1. GaAs (F-43m), interstitial Li at the As core of the 90° Shockley partial, Burgers vector 1/6⟨112⟩, line along ⟨110⟩, glide plane (111), core structure: glide set, with the double-period reconstruction, one defect per 16.0 Å of line: HSE06 on r2SCAN geometries (remark: the same calculation in r2SCAN missed its lab check in Si; the core shifts or is rebuilt, so it depends on the defects' spacing; includes the potential of a charged line, which depends on the cell) Eb to the dislocation (Eb > 0 attractive), EF − E_VBM = 0.25 eV -0.09 eV, Eb to the dislocation (Eb > 0 attractive), EF − E_VBM = 1.11 eV 1.99 eV
2. SiC (F-43m), Cr on Si's site at the Si core of the 90° Shockley partial, Burgers vector 1/6⟨112⟩, line along ⟨110⟩, glide plane (111), core structure: glide set, with the double-period reconstruction, one defect per 12.3 Å of line: dielectric-dependent r2SCAN hybrid on r2SCAN geometries (remark: the same calculation in r2SCAN missed its lab check in Si) binding energy to the dislocation (positive = attractive) for a mid-gap Fermi level, charge state +1 at the core and 0 in the bulk 1.12 eV
3. GaN (P63mc), interstitial H at the threading edge (a-type) dislocation, Burgers vector 1/3⟨11-20⟩, line along [0001], glide plane (1-100), core structure: 8 ring, one defect per 10.4 Å of line: dielectric-dependent r2SCAN hybrid on r2SCAN geometries (remark: the same calculation in r2SCAN missed its lab check in Si; the clean core has a lower form, which was corrected for; the core shifts or is rebuilt, so it depends on the defects' spacing) binding energy to the dislocation in charge state +1 (positive = attractive) 2.59 eV
4. InP (No. 216), F interstitial at the In-core 30° Shockley partial dislocation, Burgers vector 1/6⟨112⟩, line along ⟨110⟩, glide plane (111), core structure: glide set, with its core atoms paired along the line, one defect per 16.7 Å of line: dielectric-dependent r2SCAN hybrid on r2SCAN geometries (remark: the same calculation in r2SCAN missed its lab check in Si; includes the potential of a charged line, which depends on the cell) binding energy to the dislocation, positive if they attract, Fermi level 65% of the way up the gap, charge +1 at the core and -1 in the bulk 1.36 eV
5. Au (No. 225), Mo_Au at the 60° 1/2⟨110⟩ dislocation, b = 1/2⟨110⟩, line direction ⟨110⟩, slip plane (111), defect spacing of 8.7 Å along the line: r2SCAN on PBEsol geometries (remark: this method missed its lab check in other metals; relaxed with another moment than this method's; only the best place tried, as it's hardly bound or is repelled) defect–dislocation binding energy, positive for attraction -0.07 eV
6. Si (No. 227), Si-site Be impurity at the 90-degree Shockley partial dislocation, Burgers vector 1/6⟨112⟩, line along ⟨110⟩, glide plane (111), core structure: glide set, with the double-period reconstruction, one defect per 15.4 Å of line: dielectric-dependent r2SCAN hybrid on r2SCAN geometries (remark: the same calculation in r2SCAN missed its lab check) binding energy to the dislocation (positive = attractive) for a mid-gap Fermi level, charge state -1 at the core and -2 in the bulk 0.49 eV
7. GaP (F-43m), Ni on Ga's site at the Ga core of the perfect 60° dislocation, Burgers vector 1/2⟨110⟩, line along ⟨110⟩, glide plane (111), core structure: glide set, with a 5/7 ring and a single period, one defect per 15.4 Å of line: HSE06 on r2SCAN geometries (remark: the same calculation in r2SCAN missed its lab check in Si) binding energy to the dislocation (positive = attractive) for a mid-gap Fermi level, charge state 0 at the core and -1 in the bulk 0.55 eV, binding energy to the dislocation in charge state 0 (positive = attractive) 1.29 eV, binding energy to the dislocation in charge state -1 (positive = attractive) 0.24 eV, binding energy to the dislocation in charge state -2 (positive = attractive) 0.94 eV
8. BN (F-43m), N vacancy at the perfect screw dislocation, Burgers vector 1/2⟨110⟩, line along ⟨110⟩, lowest core structure found, one defect per 10.2 Å of line: dielectric-dependent r2SCAN hybrid on r2SCAN geometries (remark: the same calculation in r2SCAN missed its lab check in Si) binding energy to the dislocation in charge state +1 (positive = attractive) 2.05 eV
9. BAs (F-43m), Fe on B's site at the As core of the 30° Shockley partial, Burgers vector 1/6⟨112⟩, line along ⟨110⟩, glide plane (111), core structure: glide set, with its core atoms paired along the line, one defect per 13.5 Å of line: HSE06 on r2SCAN geometries (remark: the same calculation in r2SCAN missed its lab check in Si; the core shifts or is rebuilt, so it depends on the defects' spacing; includes the potential of a charged line, which depends on the cell) binding energy to the dislocation (positive = attractive) for a mid-gap Fermi level, charge state -2 at the core and -1 in the bulk 1.39 eV, binding energy to the dislocation in charge state -1 (positive = attractive) 1.31 eV, binding energy to the dislocation in charge state -2 (positive = attractive) 2.43 eV
10. AlAs (F-43m), interstitial Cu at the As core of the 90° Shockley partial, Burgers vector 1/6⟨112⟩, line along ⟨110⟩, glide plane (111), core structure: glide set, with the double-period reconstruction, one defect per 16.1 Å of line: HSE06 on r2SCAN geometries (remark: the same calculation in r2SCAN missed its lab check in Si; includes the potential of a charged line, which depends on the cell) binding energy to the dislocation (positive = attractive) for a mid-gap Fermi level, charge state -1 at the core and +1 in the bulk 0.51 eV, binding energy to the dislocation in charge state +1 (positive = attractive) -0.14 eV, binding energy to the dislocation in charge state -1 (positive = attractive) 2.71 eV
11. ZnO (No. 186), Zn-site Cd at a full basal ⟨a⟩ screw dislocation, Burgers vector 1/3⟨11-20⟩, line along ⟨11-20⟩, core structure: shuffle set, in the middle of a six-membered ring, one defect per 12.9 Å of line: r2SCAN (remark: this method missed its lab check in Si) binding energy to the dislocation in charge state 0 (positive = attractive) 0.53 eV
12. W (No. 229), substitutional Au (W site) at the mixed-character 1/2⟨111⟩ dislocation with 71° between line and Burgers vector, b = 1/2⟨111⟩, line direction ⟨111⟩, slip plane (110), defect spacing of 8.2 Å along the line: PBEsol (remark: the same calculation in r2SCAN missed its lab check) defect–dislocation binding energy, positive for attraction 1.36 eV
13. C (No. 227), B_i at the Lomer dislocation, Burgers vector 1/2⟨110⟩, line along ⟨110⟩, glide plane (001), core structure: 5/7 ring, one defect per 10.1 Å of line: HSE06 on r2SCAN geometries (remark: the same calculation in r2SCAN missed its lab check in Si; the crystal between the cell's cores is strongly sheared) binding energy to the dislocation in charge state -1 (positive = attractive) 7.73 eV, binding energy to the dislocation in charge state 0 (positive = attractive) 7.02 eV
14. Pt (No. 225), Ru_Pt at the 60° 1/2⟨110⟩ dislocation, b = 1/2⟨110⟩, line direction ⟨110⟩, slip plane (111), defect spacing of 8.3 Å along the line: PBEsol (remark: the same calculation in r2SCAN missed its lab check in other metals; only the best place tried, as it's hardly bound or is repelled) defect–dislocation binding energy, positive for attraction 0.01 eV
15. GaSb (No. 216), substitutional Be on the Ga site at the Sb-core 30° Shockley partial, Burgers vector 1/6⟨112⟩, line along ⟨110⟩, glide plane (111), core structure: glide set, with its core atoms paired along the line, one defect per 17.3 Å of line: HSE06 on r2SCAN geometries (remark: the same calculation in r2SCAN missed its lab check in Si; includes the potential of a charged line, which depends on the cell; an electronic state is unsure) Eb to the dislocation (Eb > 0 attractive), EF − E_VBM = 0.1 eV 0.20 eV, Eb to the dislocation (Eb > 0 attractive), EF − E_VBM = 0.65 eV 0.20 eV
16. Al (No. 225), He interstitial at the 1/2⟨110⟩ edge dislocation, b = 1/2⟨110⟩, line direction ⟨112⟩, slip plane (111), defect spacing of 9.8 Å along the line: r2SCAN on PBEsol geometries (remark: this method missed its lab check) defect–dislocation binding energy, positive for attraction 1.34 eV
17. AlN (P63mc), interstitial O at the threading screw (c-type) dislocation, Burgers vector [0001], line along [0001], lowest core structure found, one defect per 10.0 Å of line: HSE06 on r2SCAN geometries (remark: the same calculation in r2SCAN missed its lab check in Si) Eb to the dislocation (Eb > 0 attractive), EF − E_VBM = 1.8 eV 6.73 eV, Eb to the dislocation (Eb > 0 attractive), EF − E_VBM = 3.94 eV 5.81 eV